DFT results

moly disulfide, atomically thin sheet, parallel-stacked bilayer, S on top of S
functional: PBE+D3(BJ)
lattice parameter along the a axis: 3.150 Å
mean nearest-neighbour distance: 2.401 Å
thickness between the outermost atoms: 9.799 Å
spacing d between monolayer centers in the bilayer: 6.662 Å

yttrium monochloride, atomically thin sheet, parallel-stacked bilayer, Cl on top of Cl
functional: PBE+D3(BJ)
lattice parameter along the a axis: 3.672 Å
mean nearest-neighbour distance: 2.760 Å
thickness between the outermost atoms: 16.23 Å
spacing d between monolayer centers in the bilayer: 9.870 Å